Simulation summary

stibnite (diantimony trisulfide), T/K = 300 by r²SCAN+rVV10 => 3rd-order/2nd-order force ratio in percent for thermal displacements with classical statistics 17, Γ_4ph as a percentage of Γ_total for heat-carrying phonons 13, off-diagonal contribution to lattice thermal conductivity in percent 18
spinel CdCr2Se4 (Fd-3m), at 600 K by DFT (r2SCAN) => 3rd-order/2nd-order force ratio in percent for thermal displacements with classical statistics 24, Γ_4ph as a percentage of Γ_total for heat-carrying phonons 12, off-diagonal contribution to lattice thermal conductivity in percent 6
BaTb₂ZnO₅ (Pnma, #62), T/K = 300 by DFT (r2SCAN) => 3rd-order/2nd-order force ratio in percent for thermal displacements with classical statistics 15, Γ_4ph as a percentage of Γ_total for heat-carrying phonons 7, off-diagonal contribution to lattice thermal conductivity in percent 15
BiScS₃ (P2₁/m, #11), T/K = 300 by r²SCAN+rVV10 => 3rd-order/2nd-order force ratio in percent for thermal displacements with classical statistics 19, Γ_4ph as a percentage of Γ_total for heat-carrying phonons 9, off-diagonal contribution to lattice thermal conductivity in percent 6
AgNiGaF₆ (P3̄1c, #163), T/K = 600 by r²SCAN+U => 3rd-order/2nd-order force ratio in percent for thermal displacements with classical statistics 28, Γ_4ph as a percentage of Γ_total for heat-carrying phonons 26, off-diagonal contribution to lattice thermal conductivity in percent 39
Na₂NpPuN₄ (P2/m, #10), T/K = 300 by DFT (r2SCAN) => 3rd-order/2nd-order force ratio in percent for thermal displacements with classical statistics 14, Γ_4ph as a percentage of Γ_total for heat-carrying phonons 8, off-diagonal contribution to lattice thermal conductivity in percent 4
Cu₂ScO₄ (C2/c, #15), T/K = 300 by DFT (r2SCAN) => 3rd-order/2nd-order force ratio in percent for thermal displacements with classical statistics 16, Γ_4ph as a percentage of Γ_total for heat-carrying phonons 3, off-diagonal contribution to lattice thermal conductivity in percent 3
ZnGaON (Pmc2₁, #26), T/K = 300 by DFT (r2SCAN) => 3rd-order/2nd-order force ratio in percent for thermal displacements with classical statistics 17, Γ_4ph as a percentage of Γ_total for heat-carrying phonons 7, off-diagonal contribution to lattice thermal conductivity in percent 0.00
Ba₂YbIrO₆ (Fm3̄m, #225), T/K = 300 by DFT (r2SCAN) => 3rd-order/2nd-order force ratio in percent for thermal displacements with classical statistics 15, Γ_4ph as a percentage of Γ_total for heat-carrying phonons 16, off-diagonal contribution to lattice thermal conductivity in percent 4
AgCuF₆ (R3̄, #148), T/K = 600 by DFT (r2SCAN) => 3rd-order/2nd-order force ratio in percent for thermal displacements with classical statistics 29, Γ_4ph as a percentage of Γ_total for heat-carrying phonons 16, off-diagonal contribution to lattice thermal conductivity in percent 10
SrMgGe (P4/nmm), at 300 K by DFT (r2SCAN) => 3rd-order/2nd-order force ratio in percent for thermal displacements with classical statistics 17, Γ_4ph as a percentage of Γ_total for heat-carrying phonons 9, off-diagonal contribution to lattice thermal conductivity in percent 2
sodium metaniobate (Pna2₁, #33), T/K = 300 by DFT (r2SCAN) => 3rd-order/2nd-order force ratio in percent for thermal displacements with classical statistics 15, Γ_4ph as a percentage of Γ_total for heat-carrying phonons 13, off-diagonal contribution to lattice thermal conductivity in percent 34